## rhombohedral Mn3C2 (R-3c, No. 167)
DFT (r2SCAN) results
formation energy from the elements: -0.01 eV/atom

## hexagonal Ti5Sb3N (P63/mcm, No. 193)
DFT (r2SCAN) results
formation energy from the elements: -0.83 eV/atom

## 2H-niobium(IV) sulfide, spin-restricted
r2SCAN+D4 results
formation energy from the elements: -1.22 eV/atom
experiment: NbS2 (phase not stated): formation enthalpy = -356 kJ/mol (298.15 K)

## orthorhombic CaRhIn (Pnma, No. 62)
r2SCAN+rVV10 results
formation energy from the elements: -0.60 eV/atom